Formula & Space group & Case & Method & Result \\
\hline
wurtzite ZnS & P6$_{3}$mc & +1% biaxial strain in the (10-10) plane & PET-OMat-S (machine-learned potential) & strain-induced change in total energy 1.631 meV/atom; ⟨σ$_{∥}$⟩ (tension positive) 1.295 GPa \\
wurtzite GaN & P63mc & +0.75% biaxial strain in the (0001) plane & r2SCAN & strain-induced change in total energy 1.813 meV/atom; ⟨σ$_{∥}$⟩ (tension positive) 3.400 GPa \\
LiDyPd4 & F-43m & -2.25% biaxial strain in the (001) plane & PET-OMat-S (machine-learned potential) & strain-induced change in total energy 7.189 meV/atom; ⟨σ$_{∥}$⟩ (tension positive) -3.058 GPa \\
Sn$_{2}$GeSeTe$_{2}$ & P$\bar{3}$m1 & +1.2% shear strain between [0001] and [1-100] & PBE & strain-induced change in total energy 0.627 meV/atom; shear stress 0.575 GPa \\
ordered Zn$_{0.5}$Cd$_{0.5}$Te & R3m & +2.25% biaxial strain in the (0001) plane & PBE & strain-induced change in total energy 6.776 meV/atom; ⟨σ$_{∥}$⟩ (tension positive) 1.527 GPa \\
Ga2BAs3 & P3m1 & +1% biaxial strain in the (0001) plane & PBEsol & strain-induced change in total energy 2.180 meV/atom; ⟨σ$_{∥}$⟩ (tension positive) 1.732 GPa \\
ZrTiV2O8 & C222 & -1.5% uniaxial strain along [100] & PET-OMat-S (machine-learned potential) & strain-induced change in total energy 1.176 meV/atom; uniaxial stress σ (positive in tension) -2.033 GPa \\
ZrS$_{2}$ (zirconium sulfide) & Pca2$_{1}$ & +0.75% uniaxial strain along [100] & PET-OMAD-S (machine-learned potential) & strain-induced change in total energy 0.441 meV/atom; uniaxial stress σ (positive in tension) 0.983 GPa \\